Computed values

Crystal & Space group & System & Method & Result \\
\hline
Ta$_{2}$Mo$_{4}$CN$_{5}$ & P3m1 & -2% biaxial strain parallel to (0001) & DFT-r2SCAN & DOS near E$_{F}$ (about ±0.4 eV) 0.360 states/eV per atom \\
zirconium niobium silicide ZrNbSi$_{4}$ & C2/m & - & LAK & DOS near E$_{F}$ (about ±0.4 eV) 0.355 states/eV per atom \\
HfNb5N6 & P-6m2 & on the lattice of HfZr5N6 & DFT-PBE & DOS near E$_{F}$ (about ±0.4 eV) 0.366 states/eV per atom \\
titanium telluride Ti$_{2}$Te$_{3}$ & P$\bar{3}$1c & - & DFT (LDA) & DOS near E$_{F}$ (about ±0.4 eV) 0.833 states/eV per atom \\
Zr4S2Se3Te3 & P3m1 & - & DFT (LDA) & DOS near E$_{F}$ (about ±0.4 eV) 0.558 states/eV per atom \\
hafnium niobium vanadium nitride HfNb$_{2}$V$_{3}$N$_{6}$ & P3m1 & under uniaxial strain of +1% in the [11$\bar{2}$0] direction & DFT-PBE & DOS near E$_{F}$ (about ±0.4 eV) 0.401 states/eV per atom; total energy per atom referenced to zero strain 1.324 meV/atom; uniaxial stress σ (positive in tension) 4.535 GPa \\
ordered Hf$_{0.25}$Ti$_{0.75}$Ge$_{0.5}$Si$_{1.5}$ & P2 & - & DFT-r2SCAN & DOS near E$_{F}$ (about ±0.4 eV) 0.336 states/eV per atom \\
Nb6AlSiC4 & P-6m2 & - & TPSS & DOS near E$_{F}$ (about ±0.4 eV) 0.382 states/eV per atom \\
intermetallic Ru$_{6}$Rh$_{7}$Co & P3m1 & - & DFT-PBEsol & DOS near E$_{F}$ (about ±0.4 eV) 1.205 states/eV per atom; spin polarization near the Fermi level -0.76 %; maximum spin magnetic moment on a single atom 1.537 Bohr magnetons \\
MoAsI & Pnma & +1% biaxial strain parallel to (001) & optB88-vdW & DOS near E$_{F}$ (about ±0.4 eV) 0.611 states/eV per atom \\
ordered Ta$_{0.375}$Nb$_{0.625}$N & Pm & P = 16 GPa & DFT-PBEsol & DOS near E$_{F}$ (about ±0.4 eV) 0.190 states/eV per atom \\
Zr$_{4}$O$_{7}$Te & Pmm2 & under uniaxial strain of +2.4% in the [010] direction & DFT-PBE & DOS near E$_{F}$ (about ±0.4 eV) 0.067 states/eV per atom \\
Hg4Sn2S5Te & P3m1 & - & DFT-r2SCAN & DOS near E$_{F}$ (about ±0.4 eV) 0.235 states/eV per atom \\
Nb2W2Se5Te3 & P3m1 & +1% biaxial strain in the (0001) plane & rev-vdW-DF2 & DOS near E$_{F}$ (about ±0.4 eV) 0.421 states/eV per atom; total energy per atom referenced to zero strain 2.251 meV/atom; mean in-plane stress σ$_{∥}$ (positive = tensile) 1.718 GPa \\
copper iron tin selenide Cu$_{2}$FeSnSe$_{4}$ & Fmm2 & -1.6% biaxial strain parallel to (100) & DFT-PBEsol & DOS near E$_{F}$ (about ±0.4 eV) 0.418 states/eV per atom; maximum spin magnetic moment on a single atom 3.023 Bohr magnetons \\
ordered Ta$_{0.25}$Nb$_{0.75}$O$_{2}$ & Cmmm & +1% strain along [001], no Poisson relaxation & DFT-PBE & DOS near E$_{F}$ (about ±0.4 eV) 0.476 states/eV per atom \\